First-principles data

Compound & Space group & Functional & Bulk modulus K [GPa] \\
\hline
C6H4BaN2O5 & P-1 & r²SCAN+rVV10 & 27 \\